DFT results

At the TASK level, interstitial C near the interface between nitrided SiO<sub>2</sub> and the (11-20) face of 4H-SiC (2.3 Å into the 4H-SiC from interface 2, bonded to 1 C + 1 N + 1 Si at charge +2, bonded to 4 Si at charge -1) (remark: one site in one model; shallow levels aren't counted; the defect moves or rebonds away from this site; its depth differs with its charge) shows a q(E<sub>F</sub> = E<sub>VBM</sub>), 4H-SiC of 1 e and an equilibrium defect charge with E<sub>F</sub> aligned to the bottom of the conduction band of 4H-SiC of -1 e.